Crystal & Case & Functional & Remark & Substitution energy of B for Ir (B referenced to gas-phase BH3 minus 3/2 H2, Ir to solid Ir) [eV] \\
\hline
B in place of one Ir atom 4.4 Å below the Ir(111) surface & B relaxes off the site & r2SCAN+rVV10 on rescaled rev-vdW-DF2 geometries & the same calculation in rev-vdW-DF2 missed its lab check on pure metals & 0.71 \\